Calculations on the reaction Rh(acac)3(g) + 12 O2(g) → Rh(s) + 15 CO2(g) + 21/2 H2(g) (acac: acetylacetonate) with optB88-vdW//rev-vdW-DF2 (remark: this method missed its lab check, putting depositions too far uphill) yield a reaction energy (electronic) of -45.29 eV, a ΔG_rxn (200 °C, each gas at 1 bar) of -54.31 eV, a ΔG_rxn (300 °C, each gas at 1 bar) of -55.82 eV and a ΔG_rxn (400 °C, each gas at 1 bar) of -57.35 eV.
Calculations on the reaction Ni(tmeda)Cl2(g) + 8 SiH2Cl2(g) → NiSi2(s) + tmeda(g) + 6 SiHCl3(g) + 5 H2(g) (tmeda: tetramethylethylenediamine) with rev-vdW-DF2 (remark: this method missed its lab check, putting depositions too far uphill) yield a reaction energy (electronic) of -2.58 eV, a ΔG_rxn (200 °C, each gas at 1 bar) of -4.23 eV, a ΔG_rxn (300 °C, each gas at 1 bar) of -4.51 eV and a ΔG_rxn (400 °C, each gas at 1 bar) of -4.81 eV.
With RPBE//rev-vdW-DF2, we obtain for the reaction Ru(CH2CHCH2)2(cod)(g) + 14 (CH3)2NNH2(g) → Ru(s) + 14 CH3NCH2(g) + 14 HCN(g) + 25 H2(g) (cod: 1,5-cyclooctadiene) (remark: this method missed its lab check, putting depositions too far uphill) a reaction energy (electronic) of 19.37 eV, a ΔG_rxn (200 °C, each gas at 1 bar) of -14.42 eV, a ΔG_rxn (300 °C, each gas at 1 bar) of -19.97 eV and a ΔG_rxn (400 °C, each gas at 1 bar) of -25.60 eV.
With r2SCAN+rVV10//rev-vdW-DF2, we obtain for the reaction Mo(CH2CHCH2)Cp(CO)2(g) + 5 NH3(g) → Mo(s) + CH2CCH2(g) + 5 HCN(g) + 2 CO(g) + 8 H2(g) (remark: this method missed its lab check, putting depositions too far uphill) a reaction energy (electronic) of 15.16 eV, a ΔG_rxn (200 °C, each gas at 1 bar) of 6.43 eV, a ΔG_rxn (300 °C, each gas at 1 bar) of 5.04 eV and a ΔG_rxn (400 °C, each gas at 1 bar) of 3.63 eV.
Calculations on the reaction IrCl(CO)3(g) + 1/4 Si2H6(g) → Ir(s) + 1/2 SiCl2(g) + 3 CO(g) + 3/4 H2(g) with RPBE//rev-vdW-DF2 (remark: this method missed its lab check, putting depositions too far uphill) yield a reaction energy (electronic) of 1.96 eV, a ΔG_rxn (200 °C, each gas at 1 bar) of -0.14 eV, a ΔG_rxn (300 °C, each gas at 1 bar) of -0.54 eV and a ΔG_rxn (400 °C, each gas at 1 bar) of -0.93 eV.
With r2SCAN+rVV10//rev-vdW-DF2, we obtain for the reaction TaCl5(g) + 9/2 SiH3N(CH3)2(g) → TaSi2(s) + 9/2 CH3NCH2(g) + 5/2 SiCl2(g) + 9 H2(g) (remark: this method missed its lab check, putting depositions too far uphill) a reaction energy (electronic) of 9.93 eV, a ΔG_rxn (200 °C, each gas at 1 bar) of 2.34 eV, a ΔG_rxn (300 °C, each gas at 1 bar) of 1.01 eV and a ΔG_rxn (400 °C, each gas at 1 bar) of -0.34 eV.